Simulation summary

- tetragonal Ca1 Cu2 Sn2 (I4/mmm, No. 139): DFT-HSE06 (remark: doubtful: it includes the strain energy of another functional's geometry) formation energy -0.3 eV per atom
- monoclinic Cd1 Ge1 O4 Zn1 (P2/m, No. 10): DFT-HSE06 onset of strong absorption (10 per μm) 4.315 eV, reflectance at 589 nm 11.42 %, refractive index at 589 nm 2.021, extinction coefficient at 589 nm 0.000, refractive index at 193 nm 2.158, extinction coefficient at 193 nm 0.435
- rhombohedral B2 Cd1 Ge1 O6 (R-3, No. 148): mBJ computed smallest direct gap 5.927 eV
- Sn2In2Te5 (P3m1), P3m1 order with 21% unlike pairs: DFT-HSE06 computed band gap 0.0 eV
- tetragonal In1 P2 Zn2 (I4/mmm, No. 139): r2SCAN-L volume 20 Å³ per atom
- orthorhombic Au1 Ba1 O2 (Cmmm, No. 65): DFT-r2SCAN density of states within about 0.2 eV of the Fermi level 0.448 states/eV per atom, shear modulus (Hill average) 26.77 GPa, Young's modulus (Hill average) 72.75 GPa, Poisson's ratio (Hill average) 0.359, longitudinal speed of sound in a polycrystal 3.768 km/s, transverse speed of sound in a polycrystal 1.768 km/s
- cubic Ca1 Fe1 Ra1 S6 Sr1 (F-43m, No. 216), opposite spins on successive (111) layers: DFT-r2SCAN density of states within about 0.4 eV of the Fermi level 0.594 states/eV per atom, largest spin moment on one atom 2.526 μB
- monoclinic Br2 Cs2 F4 Hf1 (C2/m, No. 12), +1% (001) biaxial strain: DFT-r2SCAN lattice constant a 14.56 Å, lattice constant b 6.479 Å, lattice constant c 5.465 Å, density 4.384 g/cm³, mean distance to the nearest neighbour 2.360 Å, shortest distance from F to its first shell of neighbours 1.973 Å
- Bi3Se3O (P63/m): DFT-r2SCAN volume 29 Å³ per atom
- trigonal Be1 Se1 Te1 Zn1 (P3m1, No. 156): DFT-HSE06 mean electron effective mass 0.19 electron masses
- hexagonal Ag1 Pb1 Sr1 (P-62m, No. 189): DFT (LDA) density of states within about 0.2 eV of the Fermi level 0.448 states/eV per atom
- Sr2CoGe (R3m), +1% uniaxial strain along [0001]: DFT-HSE06 (remark: doubtful) mean Fermi velocity 3.759 10⁵ m/s
- orthorhombic Ca1 Pb2 Te3 (Immm, No. 71): DFT-PBEsol volume 33 Å³ per atom
- orthorhombic ordered Hf0.5Ti0.5MoSi2 (Pmm2, No. 25): DFT-r2SCAN formation energy -0.3 eV per atom
- triclinic Br6 Cs1 I1 (P-1, No. 2), initially P-1: DFT-PBEsol volume 39 Å³ per atom
- monoclinic Mo1 S2 Se2 Sn1 (C2/m, No. 12), using the HfSnS2Se2 cell parameters: r2SCAN+rVV10 bulk modulus 18 GPa